Formula	Space group	Case	Theory	Result
1T-palladium ditelluride	-	(0001) facet, slab: large	r²SCAN	r²SCAN ΔE_ads(O) 1.94 eV; E_ads of OOH (r2SCAN) 4.36 eV; difference in adsorption energy (O minus OOH) at the r2SCAN level -2.41 eV
TiPd₄Zn₃ intermetallic	I4/mmm, #139	(114) facet	r²SCAN	r²SCAN ΔE_ads(O) -1.21 eV; E_ads of CO (r2SCAN) -1.49 eV; difference in adsorption energy (O minus CO) at the r2SCAN level 0.27 eV
palladium silver sulfide (PdAg₂S)	Cmcm, #63	(110) facet, slab: large	r²SCAN	r²SCAN ΔE_ads(O) 2.11 eV; E_ads of OH (r2SCAN) 0.34 eV; difference in adsorption energy (O minus OH) at the r2SCAN level 1.77 eV
Co₂NiPt₃ intermetallic	P2₁/m, #11	(001) facet	r²SCAN	r²SCAN ΔE_ads(O) 0.44 eV
scandium digermanide	Cmcm, #63	(111) facet, slab: large	r²SCAN	r²SCAN ΔE_ads(O) -1.01 eV
FeB	Cmcm	(010) surface	r²SCAN	r²SCAN ΔE_ads(O) -0.32 eV
nickel platinum selenide (Ni₂PtSe₄)	R3̄m, #166	(0001) facet, slab: large	r²SCAN	r²SCAN ΔE_ads(O) 2.48 eV; E_ads of OOH (r2SCAN) 4.47 eV; difference in adsorption energy (O minus OOH) at the r2SCAN level -1.98 eV
Fe₃Ir₂Ga intermetallic	Immm, #71	(001) facet, slab: large	r²SCAN	r²SCAN ΔE_ads(O) 0.65 eV
tetragonal Fe3B	I-4	(110) surface	r²SCAN	r²SCAN ΔE_ads(O) -0.51 eV
NiCo₂AsTe₂	Cmcm, #63	(001) facet, slab: large	r²SCAN	r²SCAN ΔE_ads(O) 1.56 eV; E_ads of OH (r2SCAN) 1.06 eV; difference in adsorption energy (O minus OH) at the r2SCAN level 0.51 eV
silver telluride (AgTe₃)	Im3̄m, #229	(100) facet, slab: large	r²SCAN	r²SCAN ΔE_ads(O) 2.13 eV; E_ads of OH (r2SCAN) 1.07 eV; difference in adsorption energy (O minus OH) at the r2SCAN level 1.06 eV
BaCu4O4	P4/nbm	(100) surface	r²SCAN	r²SCAN ΔE_ads(O) 2.31 eV; E_ads of OOH (r2SCAN) 3.56 eV; difference in adsorption energy (O minus OOH) at the r2SCAN level -1.25 eV
Fe₄Pt₃Ga intermetallic	I4/mmm, #139	(101) facet, slab: large	r²SCAN	r²SCAN ΔE_ads(O) -0.47 eV
Co₂Zn intermetallic	P2₁/m, #11	(111̄) facet, slab: large	r²SCAN	r²SCAN ΔE_ads(O) -0.27 eV
Pd5Au4Sn	P4/m	(121) surface	r²SCAN	r²SCAN ΔE_ads(O) 1.54 eV; E_ads of OOH (r2SCAN) 3.83 eV; difference in adsorption energy (O minus OOH) at the r2SCAN level -2.29 eV
Pd₃Au₇ intermetallic	Cm, #8	(001) facet, slab: large	r²SCAN	r²SCAN ΔE_ads(O) 2.23 eV; E_ads of OOH (r2SCAN) 4.12 eV; difference in adsorption energy (O minus OOH) at the r2SCAN level -1.89 eV